crystal; case; functional; remark; result
reaction MoH2(EtCp)2* → MoH2(EtCp)* + (EtCp)* on Mo(110) precovered with 1.7 (EtCp) per nm²; lateral cell area: 1.75 nm²; optB88-vdW//rev-vdW-DF2; "the same calculation in rev-vdW-DF2 missed its lab check on clean surfaces' barriers; an adsorbate's ring lies on the surface, and has nearly left its metal; only an estimate, as no saddle converged"; E_a from the adsorbed reactant 0.64 eV
H atom transfer from adsorbed Ni(CH2CHCH2) to the Al-terminated NiAl(100) surface, leaving Ni(CH2CHCH)*; -; r2SCAN+rVV10//rev-vdW-DF2; the same calculation in rev-vdW-DF2 missed its lab check; E_a from the adsorbed reactant 0.91 eV
CC(O)CCO(a) → CC(C)O(a) + CO(a) on the iridium (100) surface; -; optB88-vdW//rev-vdW-DF2; the same calculation in rev-vdW-DF2 missed its lab check; E_a from the adsorbed reactant 0.40 eV
transfer of the cyclo[C(CHCH3)CHCHCHCH] ligand from Rh(cyclo[C(CHCH3)CHCHCHCH])(chd)* to the Rh(100) surface, leaving Rh(chd)*; chd: 1,3-cyclohexadiene; rev-vdW-DF2; "this method missed its lab check; a bond is so stretched that an adsorbate may be little more than its pieces; an adsorbate's ring lies on the surface, and has nearly left its metal; the barrier may be far too high, as the path may not begin at the reactant's lowest pose; the path may not begin at the reactant's pose; DFT didn't follow the whole path"; E_a from the adsorbed reactant 0.48 eV
reaction N2H4* → 2 NH2* on Ru(0001) precovered with 1.9 chd per nm²; 1.59 nm² cell, chd: 1,3-cyclohexadiene; r2SCAN+rVV10//rev-vdW-DF2; the same calculation in rev-vdW-DF2 missed its lab check on clean surfaces' barriers; "E_a from the adsorbed reactant 0.34 eV; E_a,rev (from separately adsorbed products) 2.35 eV"